Simulation summary

| crystal | symmetry | case | theory | remark | result |
|---|---|---|---|---|---|
| WNi2Cu | Fm-3m, cubic | - | DFT-LDA | - | density of states within about 0.2 eV of the Fermi energy 0.872 states/eV per atom; average electron speed at the Fermi level 2.438 10⁵ m/s |
| NbZr2O6 | P-3m1, trigonal | - | r2SCAN meta-GGA | - | density of states within about 0.2 eV of the Fermi energy 0.672 states/eV per atom |
| TaWCN | Pmm2, orthorhombic | - | PW91 | - | density of states within about 0.2 eV of the Fermi energy 0.083 states/eV per atom |
| CuAu | Pm-3m, cubic | - | DFT (PBE) | - | density of states within about 0.2 eV of the Fermi energy 0.277 states/eV per atom; average electron speed at the Fermi level 12.93 10⁵ m/s |
| Si2CGe | P-4m2, tetragonal | - | DFT (PBE) | - | density of states within about 0.2 eV of the Fermi energy 0.217 states/eV per atom; average electron speed at the Fermi level 5.104 10⁵ m/s |
| Na3In | Fm-3m, cubic | - | DFT (PBEsol) | - | density of states within about 0.2 eV of the Fermi energy 0.570 states/eV per atom; average electron speed at the Fermi level 6.376 10⁵ m/s |
| Cd4As2S | P3m1, trigonal | - | LAK | - | density of states within about 0.2 eV of the Fermi energy 0.056 states/eV per atom |
| B1 TiC | - | - | DFT-LDA | - | density of states within about 0.2 eV of the Fermi energy 0.155 states/eV per atom; average electron speed at the Fermi level 5.524 10⁵ m/s |
| NbW4 | Fmmm, orthorhombic | [010] axis strained uniaxially by -2% | DFT-LDA | - | density of states within about 0.2 eV of the Fermi energy 0.420 states/eV per atom |
| MnNbAs2 | P-3m1, trigonal | - | DFT (PBE) | doubtful: it relaxed to a cell whose proportions differ from the given one's by over 8% | density of states within about 0.2 eV of the Fermi energy 0.596 states/eV per atom; average electron speed at the Fermi level 3.377 10⁵ m/s; electron spin polarization in an energy window around EF -34.86 %; largest atomic spin magnetic moment 3.546 μB |
| ZrTa | Cmmm, orthorhombic | - | DFT-LDA | - | density of states within about 0.2 eV of the Fermi energy 1.606 states/eV per atom; average electron speed at the Fermi level 4.439 10⁵ m/s |
| Co3GaN | Pm-3m | on the lattice of Cr3GaN | LAK | doubtful: the run may have ended in a false, metastable or unconverged electronic or spin state | density of states within about 0.2 eV of the Fermi energy 1.064 states/eV per atom; electron spin polarization in an energy window around EF -59.00 %; largest atomic spin magnetic moment 1.557 μB |